Simulation summary

gold, +3% uniaxial strain parallel to [001] | r²SCAN | resistivity times mean free path, ρλ (in the basal plane): 8.580 10⁻¹⁶ Ω m² | resistivity times mean free path, ρλ (along c): 8.443 10⁻¹⁶ Ω m² | uniaxial stress, positive in tension: 1.202 GPa
AlCu2Ni2 (I4/mmm, no. 139), ε_biax = +2% in the (001) plane, all other strains zero | PET-OMat-S (machine-learned potential) | lowest optical phonon at the zone centre (negative if imaginary): 144.6 cm⁻¹
AuNb4 (I4/m, no. 87) | r2SCAN+SOC | density of states within about 0.4 eV of the Fermi level: 0.929 states/eV per atom
TlMgCuS2 (P2/c), at 1.5 GPa | r²SCAN (remark: without LO-TO splitting) | highest zone-center phonon frequency: 406 cm-1
CuZrGeSi (P4/nmm, no. 129) | PBEsol (remark: without LO-TO splitting) | highest zone-center phonon frequency: 355 cm-1
Ag2PbSnCl6 (R3) | PBE0 | lowest optical phonon at the zone centre (negative if imaginary): 30.12 cm⁻¹
1T-TaSe2 (P-3m1), +1.6% uniaxial strain along [11-20], other dimensions held | r2SCAN+D3(BJ) | mean distance to the nearest neighbour: 2.591 Å | shortest distance from Ta to its first shell of neighbours: 2.591 Å | longest distance from Ta to its first shell of neighbours: 2.598 Å
Ga2TeSe (R-3m), +3% shear strain between [11-20] and [1-100] | optB86b-vdW | density of states within about 0.2 eV of the Fermi level: 0.403 states/eV per atom | mean Fermi velocity: 9.397 10⁵ m/s
SnAgAu (F-43m, no. 216) | N12 | lowest optical phonon at the zone centre (negative if imaginary): 106.2 cm⁻¹
BiSb3S4Te2 (Cm, no. 8), uniaxially strained by +2% along [010], zero transverse strain | rVV10 | energy relative to the unstrained cell: 2.967 meV/atom | uniaxial stress, positive in tension: 1.633 GPa
HfTi2In (Pmmm) | PBEsol (remark: without LO-TO splitting) | highest zone-center phonon frequency: 219 cm-1
Sr2AgAl (Fm-3m) | PBEsol | density of states within about 0.2 eV of the Fermi level: 0.788 states/eV per atom | mean Fermi velocity: 4.266 10⁵ m/s | shear modulus (Hill average): 15.22 GPa | Young's modulus (Hill average): 39.49 GPa | elastic constant C11: 41.60 GPa | elastic constant C12: 27.98 GPa